[r2SCAN+SOC] Hf3CN2(001) slab (Immm), 19.3 Å film (remark: doubtful: it includes the strain energy of another functional's geometry): surface energy = 2.70 J/m2
[DFT (PBEsol)] Sr2TiSnO6(100) slab (I4/m), 11.3 Å film (remark: doubtful: it includes the strain energy of another functional's geometry): surface energy = 1.22 J/m2
[MACE-MPA-0 (machine-learned potential)] TiNbP2(100) slab (Imm2), 5.0 Å film: surface energy = 2.36 J/m2
[PET-OMat-S (machine-learned potential)] LiFeP(100) slab (P4/nmm), 7.4 Å film: surface energy = 1.52 J/m2
[DFT (PBEsol)] monoclinic GaAlO3(001) slab (C2/m), 11.1 Å film: surface energy = 1.31 J/m2
[DFT (PBE)] Hg2ZnS2Se(11-20) slab (P3m1), 8.3 Å film: surface energy = 0.12 J/m2
[DFT (PBE)] Au (Fm-3m), (311) surface, 6.2 Å film (remark: doubtful: it includes the strain energy of another functional's geometry): surface energy = 0.91 J/m2; vs measured: Au (fcc, Fm-3m): mean surface energy 1.4 J/m² (solid surface tension)
[DFT-LDA] N-phase NaNbO3(11-20) slab, 5.5 Å film (remark: doubtful: it includes the strain energy of another functional's geometry): surface energy = 0.99 J/m2